{"formula": "black As", "case": "two-dimensional (2D) nanosheet, 2-layer", "xc": "DFT (LDA)", "cleaving energy [J/m²]": 0.49}